Simulation summary

When 4H-SnS2 in P6_3mc is calculated with r2SCAN with spin–orbit coupling, the S (undoped, τ ∝ 1/DOS, 900 K) is -880 μV/K. When GaCrGeO6 in P42nm (at 300 K) is calculated with r2SCAN+U, the a-axis κph within one 100 nm crystallite is 7.2 W/(m·K), the lattice thermal conductivity along the b axis within a single 100 nm grain is 7.2 W/(m·K) and the c-axis lattice thermal conductivity of a single 100 nm grain is 8.2 W/(m·K).